Calculated properties

[rev-vdW-DF2] bilayer of α-In2Se3-type Al2Te3 (fourfold side down) sliding from AbBcA BcCaB to AbBcA CaAbC stacking, stacking written from the bottom layer up, anion sites capitalized (remark: not checked against measurements): a (constrained to the monolayer lattice constant aML) = 4.094 Å
[rev-vdW-DF2] bilayer of H-MoSTe (S-Mo-Te from the bottom) sliding from AbA BcB to AbA CaC stacking, stacking written from the bottom layer up, anion sites capitalized (remark: not checked against measurements): a (constrained to the monolayer lattice constant aML) = 3.342 Å